First-principles data

With r²SCAN, we obtain for RuCuAl2 [P4/mmm] a lowest optical phonon at the zone centre (negative if imaginary) of 133.8 cm⁻¹.
With PET-MAD-S 1.6 (machine-learned potential), we obtain for NaAgFBr [R3m] a lowest optical phonon at the zone centre (negative if imaginary) of 58.87 cm⁻¹.
With GGA-PBE, we obtain for LuTiSi [P4/nmm] a lowest optical phonon at the zone centre (negative if imaginary) of 92.00 cm⁻¹.
With PET-OMat-S (machine-learned potential), we obtain for a two-dimensional crystal of germanium(II) selenide (biaxial in-plane strain ε = +1%) (remark: doubtful: it relaxed to a cell whose proportions differ from the given one's by over 8%) a lowest optical phonon at the zone centre (negative if imaginary) of 68.67 cm⁻¹.
Calculations on Ge7Si [Amm2] (+6.75% [001]/[100] shear strain) with GFN1-xTB (tight binding) yield a lowest optical phonon at the zone centre (negative if imaginary) of 49.33 cm⁻¹.
With r²SCAN, we obtain for cubic SrWO3 a lowest optical phonon at the zone centre (negative if imaginary) of 103.3 cm⁻¹.
With r²SCAN, we obtain for manganese monoselenide [P63/mmc] (+1% [0001] uniaxial strain, lateral dimensions fixed) a lowest optical phonon at the zone centre (negative if imaginary) of 92.02 cm⁻¹.
With PET-OMat-S (machine-learned potential), we obtain for VMoC [I-4m2] a lowest optical phonon at the zone centre (negative if imaginary) of 140.8 cm⁻¹.
Calculations on barium fluosilicate [P2/m] with PET-MAD-S 1.6 (machine-learned potential) yield a lowest optical phonon at the zone centre (negative if imaginary) of -507.8 cm⁻¹.
Calculations on luzonite-type InGa3As4 with LDA yield a lowest optical phonon at the zone centre (negative if imaginary) of 60.53 cm⁻¹.
With SevenNet-0+D3(BJ) (machine-learned potential), we obtain for aluminium monoxycarbide [P-6m2] a lowest optical phonon at the zone centre (negative if imaginary) of 278.4 cm⁻¹.
With SevenNet-0 (machine-learned potential), we obtain for RuFe2Pt [P4/mmm] (remark: not the ground state) a lowest optical phonon at the zone centre (negative if imaginary) of 97.34 cm⁻¹.
With LDA, we obtain for fluorite-type nickel disilicide (+1.5% [001]/[110] shear strain) a lowest optical phonon at the zone centre (negative if imaginary) of 307.0 cm⁻¹.
With GGA-PBEsol, we obtain for GaAlAsSb [P3m1] (P = 1 GPa) a lowest optical phonon at the zone centre (negative if imaginary) of 44.53 cm⁻¹.
With GGA-PBEsol, we obtain for AlB2-type ThAl2 a lowest optical phonon at the zone centre (negative if imaginary) of 149.7 cm⁻¹.
With PET-MAD-S 1.6 (machine-learned potential), we obtain for In5Al2N7 [R-3m] a lowest optical phonon at the zone centre (negative if imaginary) of 60.93 cm⁻¹.